Simulation summary

Task: estimate the r2SCAN result for BiCo$_2$F$_9$ [P321, trigonal] (remark: not the ground state).
Answer: maximum local spin moment 3.198 μ_B

Q: What does HSE06 give for MnAu$_8$Cu$_2$ (001) [C2/m, monoclinic] (12.1 Å thick film) (remark: doubtful: the result may have an error that comes from the set-up or the analysis)?
A: The maximum local spin moment is 4.479 μ_B.

Task: estimate the PBEsol result for a (001)-oriented slab of Pb$_2$RuBiO$_6$ (about 8 Å thick, orientation given in the ordered crystal's axes, with strontium in place of the outermost lead).
Answer: maximum local spin moment 1.433 μ_B

Task: estimate the LDA result for HMnCl$_3$ [P-1, triclinic] (remark: not the ground state).
Answer: maximum local spin moment 4.375 μ_B